HfZrO<sub>4</sub> (hafnium zirconium oxide) in No. 65, substitutional Sb impurity at the Zr site (Sb<sub>Zr</sub>) by hybrid DFT (HSE06) (remark: this method missed its lab check) -> highest stable charge state 1 e, lowest thermodynamically stable charge state -1 e
4H-SiC, substitutional B impurity at the Si site (B<sub>Si</sub>), on the 2b site with 4 C neighbours at a mean 1.89 Å by r²SCAN with HSE06 band edges (remark: this method missed its lab check) -> highest stable charge state 0.00 e, lowest thermodynamically stable charge state -1 e
3R-MoS<sub>2</sub> in No. 160, substitutional Ti impurity at the Mo site (Ti<sub>Mo</sub>) by r²SCAN+rVV10 with HSE06 band edges (remark: a further charge may be stable; this method missed its lab check) -> highest stable charge state 0.00 e, lowest thermodynamically stable charge state -2 e